When Sc₃BO₆ [Cmc2₁] is calculated with the Bethe-Salpeter equation (on r²SCAN's bands), the lowest singlet exciton binding energy from the Bethe–Salpeter equation is 0.742 eV, the singlet–triplet exchange splitting of the lowest exciton is 51.9 meV, the oscillator strength f of the lowest-energy bright exciton, maximized over light polarization is 1.1 per nm³, the total oscillator strength f_tot of the first bright exciton is 0.37 per nm³, the energy of the first non-dark singlet exciton relative to the lowest singlet is 0.000 meV and the splitting between the lowest singlet and the lowest bright exciton is 0.000 meV.